First-principles data

Task: estimate the PBEsol on HSE06 geometries result for F on O's site in θ-Al2O3 (C2/m) (charge 0, spin 1/2, on the O site with 3 Al at a mean 1.79 Å, about Cs symmetry, nucleus: Al with 1 F at 1.81 Å and 5 O at 1.82 to 2.00 Å, 3.51 Å from the atom with the most spin) (remark: this charge is never the stable one).
Answer: e²qQ/h of ²⁷Al 4.18 MHz and Voronoi atomic spin population ρ 0.011 electrons